According to rev-vdW-DF2//r2SCAN+rVV10, pyridine adsorbed on amorphous SiO2 with 4.1 OH per nm² (coverage 0.69 × 10¹⁴ cm⁻², molecular state) (remark: the same calculation in r2SCAN+rVV10 missed its lab check; one small patch, and a learned potential made the glass; the surface is metastable, as it has a lower form) has an adsorption energy E_ads (negative = exothermic) of -1.15 eV.
According to PBEsol ΔSCF on r2SCAN+rVV10 geometries, a surface Ru atom (bonded to 9 Ru, and to O of the adsorbate; 1.2 Å below the adsorbate-free surface's top heavy atom) beside the adsorbed product of the step MoO2Cl2 → MoO2Cl* + Cl* on (2×2)-O_hcp/Ru(0001) at θ_O = 0.25 (coverage 0.99 × 10¹⁴ cm⁻²) (remark: its lab check passed, but had no case like this; the product may have lower forms) has a Ru 3d5/2 core-level binding energy relative to E_F (calibrated against one experimental peak) of 279.96 eV and a ΔE_B(Ru 3d5/2) relative to the substrate line of -0.03 eV.